Compound	Space group	System	Method	Result	experiment
ZrPdS4	P2/m	-1.2% biaxial strain in the (100) plane	r2SCAN+rVV10	lowest optical phonon at the zone centre (negative if imaginary) -80.54 cm⁻¹	-
ScYGa2N4	Pm	-	PET-OMat-S (machine-learned potential)	lowest optical phonon at the zone centre (negative if imaginary) 97.61 cm⁻¹	-
InSe	-	sheet	LDA	lowest optical phonon at the zone centre (negative if imaginary) 36.75 cm⁻¹	-
ordered Zr₀.₇₅Ti₀.₂₅Se₂	P4̄3m, No. 215	-	MACE-MPA-0 (machine-learned potential)	lowest optical phonon at the zone centre (negative if imaginary) 47.96 cm⁻¹	-
4H-SZn	-	input structure: variant 1 in space group P63mc	PBE	lowest optical phonon at the zone centre (negative if imaginary) 53.77 cm⁻¹; mean electronic relative permittivity 5.886; long-wavelength refractive index (mean over directions) 2.426; birefringence (extraordinary less ordinary index) 0.011	SZn (phase not stated): refractive index 2.4 (Ag-activated); SZn (wurtzite, P63mc): size of the birefringence 0.004 (single crystal, at 1400 nm); SZn (zincblende, F-43m): electronic permittivity 5
AsBrCd₂	P3m1, No. 156	-	PET-OMat-S+D3(BJ) (machine-learned potential)	lowest optical phonon at the zone centre (negative if imaginary) 28.37 cm⁻¹	-
Fe₂O₆ScY	P3̄m1, No. 164	-	MACE-MPA-0 (machine-learned potential)	lowest optical phonon at the zone centre (negative if imaginary) 94.63 cm⁻¹	-
O₈WZn₆	Fm3̄m, No. 225	-	SevenNet-l3i5 (machine-learned potential)	lowest optical phonon at the zone centre (negative if imaginary) 25.58 cm⁻¹	-
TaMoS4	P-6m2	-	r2SCAN+D3(BJ)-ATM	lowest optical phonon at the zone centre (negative if imaginary) 23.60 cm⁻¹	-
ordered Sn₀.₅Si₀.₅O₂	Cmmm, No. 65	(001)-plane biaxial strain: +1.5%, cell clamped out of plane	PBEsol	lowest optical phonon at the zone centre (negative if imaginary) 150.8 cm⁻¹; mean electronic relative permittivity 4.202	-
Si₅Sn	I4̄m2, No. 119	-	PBEsol	lowest optical phonon at the zone centre (negative if imaginary) 81.08 cm⁻¹	-
NaBiCl4	-	sheet	PBEsol	lowest optical phonon at the zone centre (negative if imaginary) 41.90 cm⁻¹	-
Lu₂O₇Si₂	C2/m, No. 12	-	PET-OMat-S+D3(BJ) (machine-learned potential)	lowest optical phonon at the zone centre (negative if imaginary) 91.76 cm⁻¹	-
ferroelectric NNaO₂	-	-0.8% uniaxial deformation along [010]	PBEsol	lowest optical phonon at the zone centre (negative if imaginary) 128.2 cm⁻¹	-
Ta2WCN2	Amm2	-	PET-MAD-S 1.6 (machine-learned potential)	lowest optical phonon at the zone centre (negative if imaginary) 142.3 cm⁻¹	-
HfS2	-	sheet, +3% uniaxial strain in its plane, at right angles to a shortest lattice vector, other dimensions held	PBE	lowest optical phonon at the zone centre (negative if imaginary) 136.5 cm⁻¹	-
InN₃ScY	I4mm, No. 107	(100)-plane biaxial strain: +1%	PBEsol	lowest optical phonon at the zone centre (negative if imaginary) 81.35 cm⁻¹	-
ordered HgS₀.₂Te₀.₈	R3m, No. 160	-	Stillinger-Weber (force field)	lowest optical phonon at the zone centre (negative if imaginary) 22.13 cm⁻¹	-
wurtzite InSb	P6₃mc, No. 186	-	LDA	lowest optical phonon at the zone centre (negative if imaginary) 29.58 cm⁻¹	-
D022 Al₃Ta	-	-	PET-OMAD-S (machine-learned potential)	lowest optical phonon at the zone centre (negative if imaginary) 168.0 cm⁻¹	-
AlNiRuTa	P4mm, No. 99	-	PBEsol	lowest optical phonon at the zone centre (negative if imaginary) 136.1 cm⁻¹	-
C₂GePb₃	Cmc2₁, No. 36	-	PET-OMAD-S (machine-learned potential)	lowest optical phonon at the zone centre (negative if imaginary) -26.36 cm⁻¹	-
NbO₆Pb₂Sc	Pmm2, No. 25	-	SevenNet-l3i5 (machine-learned potential)	lowest optical phonon at the zone centre (negative if imaginary) -76.46 cm⁻¹	-
As₃RbZn₄	P4/mmm, No. 123	-	PBE	lowest optical phonon at the zone centre (negative if imaginary) 24.03 cm⁻¹	-